{"compound": "w-aluminum nitride", "system": "K-on-Al substitution (K_Al), charge +1, spin 3/2, about C3v symmetry, nucleus: Al with 4 N at 1.86 to 1.91 Å, 1.91 Å from the atom with the most spin, mean of 3 alike", "method": "PBEsol on HSE06 geometries", "remark": "a state with opposed spins is lower; the ground state is unsure", "²⁷Al nuclear quadrupole coupling constant (NQCC) [MHz]": 5.93, "atomic spin population (Voronoi partitioning) [electrons]": 0.003}
{"compound": "θ-alumina", "system": "complex formed by a N-on-O substitution and a F-on-O substitution (N_O–F_O), charge +1, spin 1/2, on the O site with 3 Al at a mean 1.83 Å and the O site with 3 Al at a mean 1.79 Å, about C1 symmetry, nucleus: Al with 3 O at 1.75 to 1.79 Å and 1 N at 1.83 Å, 1.83 Å from the atom with the most spin", "method": "DD-PBE0 on HSE06 geometries", "²⁷Al nuclear quadrupole coupling constant (NQCC) [MHz]": 5.25, "atomic spin population (Voronoi partitioning) [electrons]": 0.004}